r2SCAN+rVV10 predicts that C8H8HoNO9 [P-1, no. 2] has a stiffness coefficient c24 of 2.5 GPa, a stiffness coefficient c25 of 4.6 GPa, a stiffness coefficient c26 of 9.8 GPa, a stiffness coefficient c34 of 10.6 GPa, a stiffness coefficient c35 of 12.4 GPa and a stiffness coefficient c36 of -7.7 GPa.